Simulation summary

formula, symmetry, case, method, remark, result
MgO, -, "Sc-Al pair (Sc_{Mg}–Al_{Mg}), charge +1, spin 1/2, about C2v symmetry, nucleus: O with 6 Mg at 2.08 to 2.13 Å, 3.62 Å from the atom with the most spin, mean of 4 alike", PBEsol on HSE06 geometries, -, a_iso(¹⁷O) -24.1 MHz; anisotropic ¹⁷O hyperfine coupling constant b (A∥ = a + 2b) -0.23 MHz; e²qQ/h for ¹⁷O -0.35 MHz; integrated spin magnetization in the atom's Voronoi volume 0.006 electrons
theta-Al2O3, C2/m, "Hf on Al's site next to a vacancy of Al, charge +1, spin 3/2, on the Al site with 4 O at a mean 1.77 Å and the Al site with 4 O at a mean 1.77 Å, about Cs symmetry, nucleus: O with 3 Al at 1.76 to 1.89 Å, 2.46 Å from the atom with the most spin, mean of 2 alike", PBEsol on HSE06 geometries, the ground state is unsure, a_iso(¹⁷O) -7.21 MHz; anisotropic ¹⁷O hyperfine coupling constant b (A∥ = a + 2b) -8.30 MHz; e²qQ/h for ¹⁷O 0.80 MHz; integrated spin magnetization in the atom's Voronoi volume 0.152 electrons
monoclinic ZrO2, -, "Sr-Cl pair (Sr_{Zr}–Cl_{O}), charge -2, spin 1/2, on the O site with 3 Zr at a mean 2.09 Å, about C1 symmetry, nucleus: O with 4 Zr at 2.13 to 2.23 Å, 2.15 Å from the atom with the most spin", HSE, -, a_iso(¹⁷O) 0.08 MHz; anisotropic ¹⁷O hyperfine coupling constant b (A∥ = a + 2b) -2.97 MHz; e²qQ/h for ¹⁷O -1.05 MHz; asymmetry parameter η 0.77; integrated spin magnetization in the atom's Voronoi volume 0.040 electrons; p contribution to the site's PAW-sphere spin magnetisation 0.003 electrons
monoclinic HfO2, "P2_1/c, #14", "Zr-La pair (Zr_{Hf}–La_{Hf}), charge +2, spin 3/2, about C1 symmetry, nucleus: O with 1 Zr at 2.05 Å, 1 Hf at 2.22 Å, 1 O at 2.31 Å and 1 La at 2.36 Å, 5.96 Å from the atom with the most spin", PBEsol on HSE06 geometries, -, a_iso(¹⁷O) -12.4 MHz; anisotropic ¹⁷O hyperfine coupling constant b (A∥ = a + 2b) -20.4 MHz; e²qQ/h for ¹⁷O -6.51 MHz; integrated spin magnetization in the atom's Voronoi volume 0.406 electrons